When interstitial Si in alpha-quartz SiO2 in P3221 (charge +2) is calculated with r²SCAN (remark: such values missed their lab check), the O 1s binding energy shift relative to defect-free bulk in the initial-state approximation (single atom 1.5 Å from the defect centre) is 1.98 eV, the initial-state O 1s core-level binding-energy shift relative to the perfect crystal (single atom 2.1 Å from the defect center, lower value of the 2 inequivalent sites at that distance) is 1.85 eV, the initial-state chemical shift of the oxygen 1s binding energy, referenced to the perfect lattice, for the atom with the higher value of 2 distinct kinds lying 2.1 Å from the centre of the defect is 2.06 eV, the O 1s binding energy shift relative to defect-free bulk in the initial-state approximation (single atom 2.3 Å from the defect centre) is 1.87 eV, the O 1s binding energy shift relative to defect-free bulk in the initial-state approximation (single atom 3.3 Å from the defect centre) is 3.92 eV and the initial-state O 1s core-level binding-energy shift relative to the perfect crystal (single atom 3.8 Å from the defect center, lower value of the 2 inequivalent sites at that distance) is 2.88 eV.